First-principles data

According to revPBE, cubic ReO3 (space group Pm-3m) (at 5 GPa) (remark: doubtful) has a DOS within ~0.2 eV of EF of 0.218 states/eV per atom.

At the revPBE level, AgInPCl (space group P3m1) (+4.5% biaxial strain in the (10-10) plane, other dimensions held) (remark: without LO-TO splitting) shows a top zone-centre optical mode of 288 cm-1.

At the DFT (PBEsol) level, cubic CsPbBr3 (space group Pm-3m) (-2.4% uniaxial strain along [111]) shows a strain energy of 0.882 meV atom⁻¹ and a uniaxial stress (+ tensile, − compressive) of -0.275 GPa.

At the DFT (PBE) level, tetragonal LiBiGe₂O₆ (space group P4/mmm, tetragonal) (remark: without LO-TO splitting) shows a top zone-centre optical mode of 817 cm-1.

According to DFT (PBE), hexagonal Sc₂In (space group P6₃/mmc, hexagonal) (+0.5% equibiaxial strain in (112̄0)) has a DOS within ~0.2 eV of EF of 1.361 states/eV per atom, a strain energy of 0.542 meV atom⁻¹ and a mean in-plane normal stress in the tension-positive convention of 0.588 GPa.

At the DFT (PBEsol) level, trigonal ScGaN₂ (space group P3m1, trigonal) (+4.5% equibiaxial strain in (112̄0)) shows a frequency of the lowest Γ-point optical mode (negative values denote imaginary frequencies) of 135.3 cm-1, a direction-averaged optical dielectric constant of 6.799 and a direction-averaged n(0) of 2.607.

At the DFT (r2SCAN) level, monoclinic chromium thiophosphate (space group C2/m, monoclinic) (ferromagnetic configuration) shows a total magnetic moment per atom of 0.50 μB/atom.

According to rev-vdW-DF2, Sn3Se4Te2 (space group P-3m1) has a ΔHf of -0.24 eV per atom.

According to PW91, orthorhombic PdNi₆In₅ (space group Imm2, orthorhombic) (-1% equibiaxial strain in (001)) has a DOS within ~0.4 eV of EF of 0.578 states/eV per atom.

At the DFT (PBEsol) level, NaCl-type ytterbium monoselenide shows a direction-averaged optical dielectric constant of 6.152, a direction-averaged n(0) of 2.480 and a ne − no of 0.000.

At the DFT (PBE) level, Fe (space group Fm-3m) (remark: doubtful) shows a bulk modulus K of 284 GPa. Experiment gives Fe (Im-3m) a bulk modulus of 170 GPa (293 K).

According to hybrid DFT (HSE06), cubic La₂FeAlO₆ (space group Fm3̄m, cubic) has a total magnetic moment per atom of 0.50 μB/atom.

According to DFT (LDA), cubic Nb₃Sb (space group Pm3̄n, cubic) (-1.2% equibiaxial strain in (001)) has a D_calc of 9.598 g/cm^3, an average distance from each atom to its closest neighbor of 2.655 Å, a minimum first-shell coordination distance d_min of Nb of 2.561 Å, a longest Nb–neighbour distance in the first coordination sphere of 3.194 Å and a strain perpendicular to the (001) plane of 0.814 %. Experiment gives unstrained Nb3Sb (β-W, Pm-3n) a density of 9.126 g/cm³.

According to HSE06@PBE, tetragonal aluminum thiophosphate (space group P4̄2c, tetragonal) has a theoretical Eg (direct) of 3.935 eV.

At the DFT (PBEsol) level, InAlN2 (space group R3m) (at 3 GPa) shows a volume change of -1.774 %.

According to DFT (PBE), trigonal Al₃P₂As (space group P3m1, trigonal) (-1% strain applied along the [0001] axis) has an average lateral strain of 0.196 %.

At the CHGNet 0.3.0 (machine-learned potential) level, rhombohedral Pt₃TeO₆ (space group R3, rhombohedral) (remark: doubtful: it relaxed to a cell whose proportions differ from the given one's by over 8%) shows a modulus of rigidity (Hill average) of 18.25 GPa, a Young's modulus E in the Hill approximation of 47.68 GPa, a C11 of 139.0 GPa, a C12 of 46.38 GPa, a C13 of 13.88 GPa and a C33 of 35.18 GPa.

According to DFT (r2SCAN), cubic AuSn₃ (space group Pm3̄m, cubic) has a ΔHf of 0.19 eV per atom.

At the WC level, tetragonal Li₂SnWO₆ (space group P4/m, tetragonal) (at 10 GPa) shows a theoretical band gap of 2.60 eV.

According to DFT (PBE), rhombohedral PdAu (space group R3̄m, rhombohedral) (+2.4% strain applied along the [11̄00] axis) has an average lateral strain of -0.889 %.

At the DFT (PBEsol) level, rhombohedral In₃AlP₂Sb₂ (space group R3m, rhombohedral) shows a theoretical band gap of 0.00 eV.

According to hybrid DFT (HSE06), rhombohedral Na₂PdO₆ (space group R3̄, rhombohedral) has a theoretical Eg (direct) of 1.652 eV.

At the PET-OMAD-S (machine-learned potential) level, tetragonal Zr₃TiO₈ (space group P4̄m2, tetragonal) (at 7.5 GPa) shows a cell volume per atom of 10.3 Å³ per atom.

According to DFT (PBEsol), Y2SiWO8 (space group I-4) (+1.5% uniaxial strain along [001]) has a cell volume per atom of 11.6 Å³ per atom.